* α-cristobalite SiO2(101) surface with 4.9 single silanol groups per nm², C atom (in CH5InN; bonded to 3 H and In) of the adsorbed product of the step O-InMe2* + NH3 → O-InMe(NH2)* + CH4 (earlier: InMe3 binds at O-H and loses Me as CH4), θ = 0.61 nm⁻²: r2SCAN on r2SCAN+rVV10 geometries (remark: the product may have lower forms) net Bader charge of the carbon atom in the ground state -0.32 e, Bader atomic charge q(C) in the core-hole final state, hole charge counted -1.18 e, change in adsorbate Bader electron population from the ground state to the core-hole state (overestimates electron transfer) 0.14